Calculated properties

MnRbSe2(100) in I-4m2, 7.9 Å slab by vdW-DF-cx -> vacuum work function 4.12 eV